At the PBEsol level, TiTa4Re5 (P4/mmm) shows a bulk elastic modulus of 288 GPa.

At the PBEsol level, Sn2HgSeTe2 (#44) shows an enthalpy of formation of -0.24 eV per atom.

At the r2SCAN level, fluorite-type PtSn2 (under biaxial strain of +1.5% in the (111) plane, other dimensions fixed) shows a mean nearest-neighbour distance of 2.816 Å, a shortest Pt–neighbor distance in the first coordination shell of 2.816 Å and a longest Pt–neighbour distance in the first coordination sphere of 2.842 Å.

At the r2SCAN level, Ti3VMo4Pd4 (#107) shows a volume of 15.2 Å³/atom.